Simulation summary

* hydroxylated monoclinic HfO2(-111), with 2.3 terminal OH and 2.3 bridging OH per nm², surface O atom (bonded to H and Hf, and to Ru of the adsorbate; 0.1 Å above the adsorbate-free surface's top heavy atom) beside the adsorbed product of the step Ru(dmbd)(CO)3 → Ru(dmbd)(CO)2* + CO (dmbd = 2,3-dimethylbutadiene), coverage 0.76 per nm²: HSE06 ΔSCF on r2SCAN+rVV10 geometries (remark: its lab check passed, but had no case like this; the product may have lower forms) O 1s binding energy (referenced to the vacuum level of the adsorbate-free surface, calibrated to one measured line) 536.29 eV, XPS chemical shift of O 1s from the substrate component 1.10 eV